Task: estimate the HSE06 on r2SCAN geometries result for the gallium vacancy in the core of the 30° Ga-core Shockley partial in cubic gallium(III) arsenide (F-43m) (Burgers vector 1/6⟨112⟩, line along ⟨110⟩, glide plane (111), core structure: glide set, with its core atoms paired along the line, one defect per 16.0 Å of line) (remark: not checked against measurements; includes the potential of a charged line, which depends on the cell).
Answer: transition level above the bulk valence band (+1/-1, at the core) 0.65 eV